Compound  Space group  System  Theory  Remark  Result
orthorhombic BaPd2Si  Pmmn, no. 59  -  PBEsol+DMFT  -  largest lasting magnetic moment of any d shell in the paramagnetic regime 0.013 Bohr magnetons; instantaneous d-shell moment (maximum over sites) 0.628 Bohr magnetons; quasiparticle mass enhancement factor m*/mb 1.008
tetragonal TiCo2Sn  P4/mmm, no. 123  +0.5% biaxial strain in the (001) plane  PBEsol+DMFT  -  largest lasting magnetic moment of any d shell in the paramagnetic regime 0.465 Bohr magnetons; instantaneous d-shell moment (maximum over sites) 1.602 Bohr magnetons; quasiparticle mass enhancement factor m*/mb 1.764
tetragonal Hf2Ir2Co2GaAl  P-4m2, no. 115  -  PBEsol+DMFT  -  largest lasting magnetic moment of any d shell in the paramagnetic regime 0.690 Bohr magnetons; instantaneous d-shell moment (maximum over sites) 1.509 Bohr magnetons; quasiparticle mass enhancement factor m*/mb 2.208
monoclinic MoZrV2Se8  P2/m, no. 10  at 1 GPa  PBEsol+DMFT  -  largest lasting magnetic moment of any d shell in the paramagnetic regime 0.811 Bohr magnetons; instantaneous d-shell moment (maximum over sites) 1.981 Bohr magnetons; quasiparticle mass enhancement factor m*/mb 1.578
cubic CsMnO2  Fd-3m, no. 227  -  PBEsol+DMFT  -  largest lasting magnetic moment of any d shell in the paramagnetic regime 3.759 Bohr magnetons; instantaneous d-shell moment (maximum over sites) 3.924 Bohr magnetons
monoclinic Ca2NiN2  C2/m, no. 12  -  PBEsol+DMFT  -  largest lasting magnetic moment of any d shell in the paramagnetic regime 0.039 Bohr magnetons; instantaneous d-shell moment (maximum over sites) 1.042 Bohr magnetons
cubic LiPtNiGa  F-43m, no. 216  -  PBEsol+DMFT  -  largest lasting magnetic moment of any d shell in the paramagnetic regime 0.111 Bohr magnetons; instantaneous d-shell moment (maximum over sites) 0.965 Bohr magnetons; quasiparticle mass enhancement factor m*/mb 1.306
MoPd4Ag  Pmmm  -  PBEsol+DMFT  -  largest lasting magnetic moment of any d shell in the paramagnetic regime 0.230 Bohr magnetons; instantaneous d-shell moment (maximum over sites) 1.853 Bohr magnetons; quasiparticle mass enhancement factor m*/mb 1.139
hexagonal cesium vanadium trichloride  -  -  PBEsol+DMFT  -  largest lasting magnetic moment of any d shell in the paramagnetic regime 2.946 Bohr magnetons; instantaneous d-shell moment (maximum over sites) 3.024 Bohr magnetons
Rb2MoOCl5  I4mm  on the lattice of Cs2MoOCl5  PBEsol+DMFT  -  largest lasting magnetic moment of any d shell in the paramagnetic regime 0.927 Bohr magnetons; instantaneous d-shell moment (maximum over sites) 1.730 Bohr magnetons
tetragonal TiFe3Ga2  P4/mmm, no. 123  -  PBEsol+DMFT  -  largest lasting magnetic moment of any d shell in the paramagnetic regime 1.066 Bohr magnetons; instantaneous d-shell moment (maximum over sites) 1.959 Bohr magnetons; quasiparticle mass enhancement factor m*/mb 1.971
ZrMnIr  Imma  +1.5% biaxial strain in the (001) plane  PBEsol+DMFT  -  largest lasting magnetic moment of any d shell in the paramagnetic regime 2.043 Bohr magnetons; instantaneous d-shell moment (maximum over sites) 2.736 Bohr magnetons
cubic Mn3Se4  Fd-3m, no. 227  -  PBEsol+DMFT  not the ground state  largest lasting magnetic moment of any d shell in the paramagnetic regime 4.244 Bohr magnetons; instantaneous d-shell moment (maximum over sites) 4.322 Bohr magnetons
trigonal Nb2MoS2Se4  P3m1, no. 156  +1.2% uniaxial strain along [11-20]  PBEsol+DMFT  -  largest lasting magnetic moment of any d shell in the paramagnetic regime 0.260 Bohr magnetons; instantaneous d-shell moment (maximum over sites) 1.758 Bohr magnetons; quasiparticle mass enhancement factor m*/mb 1.170
L12 Fe3Pt  Pm-3m  -  PBEsol+DMFT  -  largest lasting magnetic moment of any d shell in the paramagnetic regime 2.270 Bohr magnetons; instantaneous d-shell moment (maximum over sites) 2.641 Bohr magnetons
hexagonal Mo3Se2Te4  P-6m2, no. 187  -  PBEsol+DMFT  -  largest lasting magnetic moment of any d shell in the paramagnetic regime 0.056 Bohr magnetons; instantaneous d-shell moment (maximum over sites) 1.779 Bohr magnetons
tetragonal Ta4Nb4Mo  I4/mmm, no. 139  -  PBEsol+DMFT  -  largest lasting magnetic moment of any d shell in the paramagnetic regime 0.131 Bohr magnetons; instantaneous d-shell moment (maximum over sites) 1.734 Bohr magnetons; quasiparticle mass enhancement factor m*/mb 1.068
trigonal Al3VC2P2  P-3m1, no. 164  -  PBEsol+DMFT  -  largest lasting magnetic moment of any d shell in the paramagnetic regime 0.291 Bohr magnetons; instantaneous d-shell moment (maximum over sites) 1.808 Bohr magnetons; quasiparticle mass enhancement factor m*/mb 1.184
rhombohedral TaVCo3Cu  R3m, no. 160  -  PBEsol+DMFT  -  largest lasting magnetic moment of any d shell in the paramagnetic regime 0.781 Bohr magnetons; instantaneous d-shell moment (maximum over sites) 2.096 Bohr magnetons; quasiparticle mass enhancement factor m*/mb 1.560
cubic cobalt (Co)  Pm-3n, no. 223  -  PBEsol+DMFT  -  largest lasting magnetic moment of any d shell in the paramagnetic regime 0.950 Bohr magnetons; instantaneous d-shell moment (maximum over sites) 1.658 Bohr magnetons; quasiparticle mass enhancement factor m*/mb 2.536
Sr2CoZnO2S2  P3m1  -  PBEsol+DMFT  -  largest lasting magnetic moment of any d shell in the paramagnetic regime 2.814 Bohr magnetons; instantaneous d-shell moment (maximum over sites) 2.851 Bohr magnetons
monoclinic Mn2SiGe  P21, no. 4  +1.6% biaxial strain in the (001) plane  PBEsol+DMFT  -  largest lasting magnetic moment of any d shell in the paramagnetic regime 0.958 Bohr magnetons; instantaneous d-shell moment (maximum over sites) 2.116 Bohr magnetons; quasiparticle mass enhancement factor m*/mb 2.143
rhombohedral copper(II) selenide (CuSe)  R3m, no. 160  -  PBEsol+DMFT  -  largest lasting magnetic moment of any d shell in the paramagnetic regime 0.010 Bohr magnetons; instantaneous d-shell moment (maximum over sites) 0.356 Bohr magnetons; quasiparticle mass enhancement factor m*/mb 1.003
trigonal Mn2Fe5Co  P3m1, no. 156  -  PBEsol+DMFT  -  largest lasting magnetic moment of any d shell in the paramagnetic regime 0.498 Bohr magnetons; instantaneous d-shell moment (maximum over sites) 2.083 Bohr magnetons; quasiparticle mass enhancement factor m*/mb 1.547
trigonal NbSn2Se4Te2  P3m1, no. 156  -  PBEsol+DMFT  -  largest lasting magnetic moment of any d shell in the paramagnetic regime 0.210 Bohr magnetons; instantaneous d-shell moment (maximum over sites) 1.774 Bohr magnetons; quasiparticle mass enhancement factor m*/mb 1.108
tetragonal Sc3CoPt2  P4/mmm, no. 123  -  PBEsol+DMFT  -  largest lasting magnetic moment of any d shell in the paramagnetic regime 0.469 Bohr magnetons; instantaneous d-shell moment (maximum over sites) 1.506 Bohr magnetons; quasiparticle mass enhancement factor m*/mb 1.462
cubic NbNi7  Fm-3m, no. 225  -  PBEsol+DMFT  -  largest lasting magnetic moment of any d shell in the paramagnetic regime 0.355 Bohr magnetons; instantaneous d-shell moment (maximum over sites) 1.743 Bohr magnetons; quasiparticle mass enhancement factor m*/mb 1.770
monoclinic RuCo6  C2/m, no. 12  -0.5% biaxial strain in the (100) plane  PBEsol+DMFT  -  largest lasting magnetic moment of any d shell in the paramagnetic regime 0.567 Bohr magnetons; instantaneous d-shell moment (maximum over sites) 1.575 Bohr magnetons; quasiparticle mass enhancement factor m*/mb 1.849
monoclinic MnAu6Zn  C2/m, no. 12  -  PBEsol+DMFT  -  largest lasting magnetic moment of any d shell in the paramagnetic regime 3.861 Bohr magnetons; instantaneous d-shell moment (maximum over sites) 3.944 Bohr magnetons
CdRhCl6  R-3  -  PBEsol+DMFT  -  largest lasting magnetic moment of any d shell in the paramagnetic regime 0.431 Bohr magnetons; instantaneous d-shell moment (maximum over sites) 1.350 Bohr magnetons; quasiparticle mass enhancement factor m*/mb 1.335
tetragonal NaPdTl2F6  I4/mmm, no. 139  -  PBEsol+DMFT  -  largest lasting magnetic moment of any d shell in the paramagnetic regime 1.673 Bohr magnetons; instantaneous d-shell moment (maximum over sites) 1.749 Bohr magnetons; quasiparticle mass enhancement factor m*/mb 1.002
trigonal VSn3Se8  P-3m1, no. 164  -1.5% biaxial strain in the (0001) plane  PBEsol+DMFT  -  largest lasting magnetic moment of any d shell in the paramagnetic regime 1.312 Bohr magnetons; instantaneous d-shell moment (maximum over sites) 2.107 Bohr magnetons; quasiparticle mass enhancement factor m*/mb 2.103